Formula & Case & Theory & Remark & Ga 1s binding energy shift in the initial-state approximation, relative to the Ga mean in the pristine film [eV] & ΔE$_B$(Ga 1s, initial state) with respect to the same site in the defect-free cell [eV] \\
\hline
amorphous In-Ga mixed oxide with a molar In-to-Ga ratio of 1:2 & Ga atom (bonded to 4 O; 3.63 Å from the defect) at an O vacancy holding one H (charge +1; as H on metal; the missing O was bonded to 1 In and 2 Ga; nearest metals Ga at 1.9 Å, In at 2.3 Å, Ga at 2.5 Å, Ga at 2.8 Å and Ga at 3.5 Å) & DFT (r2SCAN) & not checked against measurements; a learned potential made the glass; without the cell's charged background, about 0.2 eV higher per unit of positive charge; with the core hole its sign may differ & 0.34 & 0.16 \\
amorphous Ga-Zn mixed oxide with a molar Ga-to-Zn ratio of 2:1 & Ga atom (bonded to 4 O; to 5 O without the defect; 2.28 Å from the defect) at an O vacancy (charge +2; the missing O was bonded to 2 Ga and 1 Zn; nearest metals Ga at 2.3 Å, Zn at 2.3 Å, Ga at 2.4 Å, Ga at 3.1 Å and Ga at 3.4 Å) & DFT (r2SCAN) & not checked against measurements; a learned potential made the glass; without the cell's charged background, about 0.2 eV higher per unit of positive charge; with the core hole its sign may differ & 0.50 & 0.59 \\
amorphous-phase Ga$_2$O$_3$ & Ga atom (bonded to 4 O; 3.20 Å from the defect) at an O vacancy holding one H (charge -1; as H on metal; the missing O was bonded to 3 Ga; nearest metals Ga at 1.6 Å, Ga at 1.9 Å, Ga at 2.1 Å, Ga at 3.2 Å and Ga at 3.4 Å) & DFT (r2SCAN) & not checked against measurements; a learned potential made the glass; metals trap two of the electrons; without the cell's charged background, about 0.2 eV higher per unit of positive charge; with the core hole its sign may differ & 0.26 & 0.13 \\
amorphous In-Ga mixed oxide with a molar In-to-Ga ratio of 1:5 & Ga atom (bonded to 4 O; 3.19 Å from the defect) at an O vacancy with one H 2.2 Å away (charge -1; as H on metal; the missing O was bonded to 3 Ga; the metals nearest to the vacant site are Ga at 1.5 Å, Ga at 1.6 Å, Ga at 2.2 Å, In at 3.2 Å and Ga at 3.4 Å) & DFT (r2SCAN) & not checked against measurements; a learned potential made the glass; metals trap two of the electrons, and in HSE06 such forms are almost never as stable as charge +1; without the cell's charged background, about 0.2 eV higher per unit of positive charge; with the core hole its sign may differ & -0.21 & -0.11 \\
amorphous Ga-Zn mixed oxide with a molar Ga-to-Zn ratio of 5:1 & Ga atom (bonded to 4 O; 2.55 Å from the defect) at interstitial H (charge -1; as a hydroxyl; nearest metals Zn at 2.5 Å, Ga at 2.5 Å, Ga at 2.6 Å, Ga at 2.6 Å and Ga at 2.8 Å) & DFT (r2SCAN) & not checked against measurements; a learned potential made the glass; metals trap two of the electrons; without the cell's charged background, about 0.2 eV higher per unit of positive charge; with the core hole its sign may differ & -0.04 & -0.12 \\
amorphous phase of In-Ga-Zn-O with 2:3:1 cation stoichiometry & Ga atom (bonded to 4 O; to 5 O without the defect; 2.63 Å from the defect) at an O vacancy with one H 2.9 Å away (charge -1; as H on metal; the missing O was bonded to 2 In and 2 Ga; the metals nearest to the vacant site are Zn at 0.9 Å, In at 2.2 Å, In at 2.4 Å, Ga at 2.6 Å and Zn at 3.4 Å) & DFT (r2SCAN) & not checked against measurements; a learned potential made the glass; metals trap two of the electrons, and in HSE06 such forms are almost never as stable as charge +1; without the cell's charged background, about 0.2 eV higher per unit of positive charge; with the core hole its sign may differ & 0.09 & -0.03 \\
amorphous phase of In-Ga-Zn-O with 1:2:1 cation stoichiometry & Ga atom (bonded to 5 O; 2.60 Å from the defect) at an O vacancy (charge +2; the missing O was bonded to 1 In and 3 Ga; nearest metals In at 2.0 Å, Ga at 2.3 Å, Ga at 2.3 Å, Ga at 2.6 Å and Ga at 3.4 Å) & DFT (r2SCAN) & not checked against measurements; a learned potential made the glass; includes a lasting rearrangement of the glass; without the cell's charged background, about 0.2 eV higher per unit of positive charge; with the core hole its sign may differ & 0.39 & 0.12 \\
amorphous In-Ga mixed oxide with a molar In-to-Ga ratio of 1:1 & Ga atom (bonded to 4 O; 2.34 Å from the defect) at two interstitial H from a split H2 (charge 0; as one H on metal and a hydroxyl; the metals nearest to either H are In at 1.8 Å, Ga at 2.3 Å, In at 2.7 Å, In at 2.7 Å and In at 2.8 Å) & DFT (r2SCAN) & not checked against measurements; a learned potential made the glass; with the core hole its sign may differ & -0.36 & -0.08 \\
amorphous phase of In-Ga-Zn-O with 1:4:1 cation stoichiometry & Ga atom (bonded to 4 O and 1 H; to 5 O without the defect; 2.11 Å from the defect) at an O vacancy holding one H (charge +1; as H on metal; the missing O was bonded to 2 Ga and 1 Zn; nearest metals Ga at 1.7 Å, Ga at 2.2 Å, Zn at 2.7 Å, Ga at 2.9 Å and Ga at 3.5 Å) & DFT (r2SCAN) & not checked against measurements; a learned potential made the glass; without the cell's charged background, about 0.2 eV higher per unit of positive charge; with the core hole its sign may differ & 0.58 & 0.56 \\
amorphous In-Ga mixed oxide with a molar In-to-Ga ratio of 2:1 & Ga atom (bonded to 4 O; 3.57 Å from the defect) at interstitial H (charge -1; as H on metal; nearest metals In at 1.8 Å, In at 2.0 Å, Ga at 2.4 Å, Ga at 3.3 Å and Ga at 3.6 Å) & DFT (r2SCAN) & not checked against measurements; a learned potential made the glass; usually not the lowest form at this charge; without the cell's charged background, about 0.2 eV higher per unit of positive charge; with the core hole its sign may differ & 0.34 & 0.34 \\
amorphous phase of In-Ga-Zn-O with 3:1:1 cation stoichiometry & Ga atom (bonded to 5 O; 3.23 Å from the defect) at an O vacancy with one H 4.0 Å away (charge -1; as H on metal; the missing O was bonded to 2 In and 2 Zn; the metals nearest to the vacant site are Ga at 1.6 Å, In at 1.6 Å, Zn at 2.1 Å, Ga at 3.2 Å and Zn at 3.4 Å) & DFT (r2SCAN) & not checked against measurements; a learned potential made the glass; it may ionize in a larger cell; metals trap two of the electrons, and in HSE06 such forms are almost never as stable as charge +1; without the cell's charged background, about 0.2 eV higher per unit of positive charge; with the core hole its sign may differ & 0.26 & 0.02 \\
amorphous phase of In-Ga-Zn-O with 1:1:2 cation stoichiometry & Ga atom (bonded to 4 O; 3.98 Å from the defect) at interstitial H (charge +1; as a hydroxyl; nearest metals Zn at 2.4 Å, Zn at 2.6 Å, Zn at 2.8 Å, Ga at 2.9 Å and In at 3.0 Å) & DFT (r2SCAN) & not checked against measurements; a learned potential made the glass; includes a lasting rearrangement of the glass; without the cell's charged background, about 0.2 eV higher per unit of positive charge; with the core hole its sign may differ & -0.27 & -0.21 \\